With r²SCAN with HSE06 band edges, we obtain for an O-site vacancy (V_O) in AlSnSbO6 (space group P-31c) (remark: further charges may be stable) an emission width at 300 K (hole capture at charge +1) of 0.66 eV.
Calculations on a B-site vacancy (V_B) in calcite-type ScBO3 (space group R-3c) with r²SCAN with HSE06 band edges yield an emission width at 300 K (electron capture at charge -2) of 0.70 eV.
Calculations on Fe incorporated on the Bi sublattice (Fe_Bi) in BiPS4 (space group Ibca) (on the 8e position, fractional coordinates 0, 0.25, 0.11) with r²SCAN+rVV10 with HSE06 band edges (remark: further charges may be stable) yield an emission width at 300 K (hole capture at charge -1) of 0.37 eV.
With r²SCAN with HSE06 band edges, we obtain for F incorporated on the S sublattice (F_S) in RbPt2S3 (space group R-3m) an emission width at 300 K (electron capture at charge +1) of 0.38 eV.
With DD-RSH-CAM, we obtain for an O self-interstitial (O_i) in tetragonal BaTiO3 (remark: By its imaginary polar vibration the perfect crystal would distort at 0 K, and these numbers are for the undistorted form) an emission width at 300 K (electron capture at charge +1) of 0.94 eV.
Calculations on Cu incorporated on the Li sublattice (Cu_Li) in Li2O (space group Fm-3m) with r²SCAN with HSE06 band edges yield an emission width at 300 K (electron capture at charge +1) of 0.73 eV.
Calculations on F on O's site in AgMgVO4 (space group Pnma) (site 4c at 0.38 0.25 0.71) with r²SCAN with HSE06 band edges yield an emission width at 300 K (hole capture at charge 0) of 0.59 eV.
Calculations on As incorporated on the Si sublattice (As_Si) in Zn2SnSiP4 (space group I-4) with r²SCAN with HSE06 band edges yield an emission width at 300 K (hole capture at charge 0) of 0.26 eV.